First-principles data

## 10H-ZnS, under biaxial strain of +1.5% in the (11-20) plane
DFT (PBEsol) results
strain-induced change in total energy: 3.757 meV per atom
average in-plane stress (σ_xx + σ_yy)/2 (tensile > 0): 2.084 GPa

## Cu (Fm-3m), -2% uniaxial strain along [001]
GFN1-xTB (tight binding) results
strain-induced change in total energy: 0.417 meV per atom
stress along the uniaxial loading direction (positive for tension): -0.477 GPa